MgZnSe2 (P-4m2), Ge on Se's site, an ordered alloy
functional: hybrid DFT (HSE06)
emission width at 300 K (hole capture at charge -1): 0.41 eV

MgZn7Se8 (F-43m), Bi on Se's site, an ordered alloy, on the 16e site with 4 Zn neighbours at a mean 2.47 Å
functional: hybrid DFT (HSE06)
remark: not checked against measurements
emission width at 300 K (hole capture at charge -1): 0.32 eV

zircon-type ZrSiO₄, Ce-on-Si substitution
functional: hybrid DFT (HSE06)
remark: a charge may not be stable; not checked against measurements
emission width at 300 K (hole capture at charge -1): 0.75 eV